Computed values

Within SevenNet-l3i5+D3(BJ) (machine-learned potential), GdOBr (space group P4/nmm, #129) (-3% biaxial strain in the (001) plane) is found to have a lowest ω$_{opt}$(Γ) (< 0 if imaginary) of 76.35 cm-1.
ordered Cs$_{0.5}$K$_{0.5}$ (space group Pm$\bar{3}$m, #221) (-1% biaxial strain in the (001) plane) was studied in DFT-r2SCAN, where its lowest ω$_{opt}$(Γ) (< 0 if imaginary) equals 53.12 cm-1.
AlBPSb (space group R3m) was studied in PBEsol+D3(BJ), where its lowest ω$_{opt}$(Γ) (< 0 if imaginary) equals 93.11 cm-1.
AuAgCd$_2$ (space group Fm$\bar{3}$m, #225) was studied in PET-OMat-S (machine-learned potential), where its lowest ω$_{opt}$(Γ) (< 0 if imaginary) equals 71.86 cm-1.
Within PET-MAD-S 1.6 (machine-learned potential), NaCuSnN$_2$ (space group P$\bar{4}$m2, #115) is found to have a lowest ω$_{opt}$(Γ) (< 0 if imaginary) of 33.98 cm-1.
CrAl$_5$ (space group P6$_3$22, #182) was studied in MACE-MPA-0 (machine-learned potential), where its lowest ω$_{opt}$(Γ) (< 0 if imaginary) equals 120.2 cm-1.
Within PET-OMat-S (machine-learned potential), Pt$_7$Au (space group Fm$\bar{3}$m, #225) is found to have a lowest ω$_{opt}$(Γ) (< 0 if imaginary) of 73.93 cm-1.
CuAu-I Ga$_{0.5}$Al$_{0.5}$As was studied in DFT-PBEsol, where its lowest ω$_{opt}$(Γ) (< 0 if imaginary) equals 81.52 cm-1.
Within PET-OMAD-S (machine-learned potential), CaC2-type SrC$_2$ (+3% uniaxial strain along [110], other dimensions held) is found to have a lowest ω$_{opt}$(Γ) (< 0 if imaginary) of 140.6 cm-1.
Al2PAs (space group Pmn21) was studied in DFT-PBEsol, where its lowest ω$_{opt}$(Γ) (< 0 if imaginary) equals 71.73 cm-1, its mean electronic dielectric constant ε$_∞$ equals 8.990 and its polarization-averaged long-wavelength refractive index equals 2.998.
Al$_3$NO$_3$ (space group R$\bar{3}$m, #166) (-1% uniaxial strain along [0001]) was studied in DFT-PBEsol, where its lowest ω$_{opt}$(Γ) (< 0 if imaginary) equals 231.6 cm-1 and its mean electronic dielectric constant ε$_∞$ equals 3.631.
Within MACE-MPA-0 (machine-learned potential), Li$_2$TaNbSe$_6$ (space group R3, #146) is found to have a lowest ω$_{opt}$(Γ) (< 0 if imaginary) of 18.64 cm-1.